Calculations on β-Ag3O4V with HSE06 with spin-orbit coupling yield a signed inversion gap at the HSE06 level (positive if normal, negative if inverted) of 2.31 eV, a bandgap calculated using HSE06 with SOC of 1.97 eV and a topological gap (HSE06) of 0.00 eV.